Calculated properties

[r2SCAN+rVV10] TiSi2(010) (Fddd)/SrPd2(111) stack, fit 2: separation work = 2.29 J m-2, d_min (film–substrate) = 2.29 Å, contact potential difference V_CPD = 1.68 eV
[r2SCAN+rVV10] P-421m BaS3(100) on F-43m InP(111)B: separation work = 1.40 J m-2, d_min (film–substrate) = 2.13 Å, interface dipole Δ = -0.715 eV